Calculated properties

Formula & Case & Theory & Remark & Molecular adsorption energy (negative if bound) [eV] \\
\hline
clean W(110) surface & HfCl4 adsorbed on a full inhibitor layer of acetylacetone (enol) (bound by Hacac → C5H7O2* + ½ H2; 2.7 per nm²), less one molecule per cell,, 1.48 nm² supercell & rev-vdW-DF2//r²SCAN+rVV10 & not checked against measurements & -2.57 \\
methylated a-SiO$_2$ (SiOCH model) with 2.8 Si-CH$_3$ and 1.4 OH per nm² & butanethiol adsorbed, 1.45 nm² supercell & rev-vdW-DF2//r²SCAN+rVV10 & not checked against measurements; one patch of a glass that a learned potential made; the slab may have a lower form & -0.75 \\